Calculated properties

r2SCAN on r2SCAN+rVV10 geometries predicts that a C atom (bonded to 3 H and Al, and to Rh of the surface) of intact adsorbed AlMe2(OiPr) on bare Rh(111) (coverage 1.01 per nm²) (remark: partly dissociated, with a bond stretched by over 18%; at best metastable, as a reacted form is lower) has a Q_Bader of C (ground state) of -0.41 e, a Bader charge on C in the core-hole state, including the charge of the hole of -1.20 e and a screening electrons gained by the adsorbate with the core hole (Bader count, which overstates charge transfer) of 0.68.

r2SCAN + T-matrix and Boltzmann transport gives iodine substituting for carbon in 4H-carborundum (4H polytype, hexagonal (h) C site, charge +3, no free-carrier scattering, 1e20 defects/cm³, averaged over directions) (remark: this method missed its lab check on dopants that give free carriers) a lattice thermal conductivity at 300 K with defect scattering from the mass difference only of 153 W/m-K.